First-principles data

Crystal; Symmetry; Case; Method; Remark; Minimum Si–Si distance at maximum stress among atoms that are neighbors in the unstrained crystal [Å]; Longest Si–Si bond length at peak stress (bonds as defined in the unstrained crystal) [Å]; min. Ni-Si distance at max. stress (neighbors defined at zero strain) [Å]; Maximum Ni–Si bond length at peak stress (bonds as defined in the unstrained crystal) [Å]
cubic nickel disilicide; Fm-3m; fluorite-type structure, in tension along [111], other stresses relaxed; DFT-r2SCAN; past the first instability in r2SCAN; 2.43; 3.43; 2.47; 2.67